BEEF-vdW, on RPBE's structures predicts that a (210) slab of B27 titanium monosilicide has an adsorption energy of OH by BEEF-vdW of -0.84 eV, an adsorption energy of Cl by BEEF-vdW of -1.35 eV and an adsorption energy of Cl less that of OH by BEEF-vdW of -0.51 eV.

BEEF-vdW, on RPBE's structures gives a (11-22) slab of Ga4Nb5 (P63/mcm, hexagonal) (slab: large) an adsorption energy of OH by BEEF-vdW of -1.77 eV.

BEEF-vdW, on RPBE's structures predicts that a (301) slab of In2Au6Cu (P42/mnm, tetragonal) has an adsorption energy of OH by BEEF-vdW of 0.21 eV.

BEEF-vdW, on RPBE's structures predicts that a (111) slab of Cu3Ni (Pm-3m, cubic) (remark: relaxed again to a volume 8% larger than its try's) has an adsorption energy of OH by BEEF-vdW of 0.01 eV, an adsorption energy of Cl by BEEF-vdW of -1.11 eV and an adsorption energy of Cl less that of OH by BEEF-vdW of -1.12 eV.

BEEF-vdW, on RPBE's structures gives a (010) slab of CuPd6Fe2 (Fmmm, orthorhombic) an adsorption energy of OH by BEEF-vdW of 0.49 eV.

BEEF-vdW, on RPBE's structures predicts that a (210) slab of Zn9Au2Ho (I41/amd, tetragonal) has an adsorption energy of OH by BEEF-vdW of -1.35 eV, an adsorption energy of Cl by BEEF-vdW of -1.89 eV and an adsorption energy of Cl less that of OH by BEEF-vdW of -0.55 eV.

BEEF-vdW, on RPBE's structures gives the (31-1) surface of Mg6PdIn3 (P21/m) an adsorption energy of OH by BEEF-vdW of -1.87 eV, an adsorption energy of Cl by BEEF-vdW of -2.07 eV and an adsorption energy of Cl less that of OH by BEEF-vdW of -0.20 eV.

BEEF-vdW, on RPBE's structures gives a (103) slab of Cu2TmGe2 (I4/mmm, tetragonal) an adsorption energy of OH by BEEF-vdW of -0.74 eV, an adsorption energy of Cl by BEEF-vdW of -1.37 eV and an adsorption energy of Cl less that of OH by BEEF-vdW of -0.63 eV.

BEEF-vdW, on RPBE's structures gives a (201) slab of InCu2Lu2 (P4/mbm, tetragonal) an adsorption energy of OH by BEEF-vdW of -2.00 eV, an adsorption energy of Cl by BEEF-vdW of -2.42 eV and an adsorption energy of Cl less that of OH by BEEF-vdW of -0.42 eV.

BEEF-vdW, on RPBE's structures predicts that a (001) slab of PdNa3As3 (C2/m, monoclinic) has an adsorption energy of OH by BEEF-vdW of -0.52 eV, an adsorption energy of OOH by BEEF-vdW of 2.54 eV and an adsorption energy of OH less that of OOH by BEEF-vdW of -3.06 eV.

BEEF-vdW, on RPBE's structures gives the (110) surface of LiHf2Re (Fm-3m) (slab: large) an adsorption energy of OH by BEEF-vdW of -2.91 eV.

BEEF-vdW, on RPBE's structures gives a (111) slab of ZnCu2Ni (P4/mmm, tetragonal) (remark: relaxed again to a volume 8% larger than its try's) an adsorption energy of OH by BEEF-vdW of -0.07 eV, an adsorption energy of Cl by BEEF-vdW of -1.20 eV and an adsorption energy of Cl less that of OH by BEEF-vdW of -1.13 eV.

BEEF-vdW, on RPBE's structures gives a (112) slab of CuZrGe2 (P4/nmm, tetragonal) an adsorption energy of OH by BEEF-vdW of -1.38 eV, an adsorption energy of Cl by BEEF-vdW of -1.88 eV and an adsorption energy of Cl less that of OH by BEEF-vdW of -0.50 eV.

BEEF-vdW, on RPBE's structures predicts that a (110) slab of Heusler InCu2Lu has an adsorption energy of OH by BEEF-vdW of -1.67 eV, an adsorption energy of Cl by BEEF-vdW of -2.28 eV and an adsorption energy of Cl less that of OH by BEEF-vdW of -0.62 eV.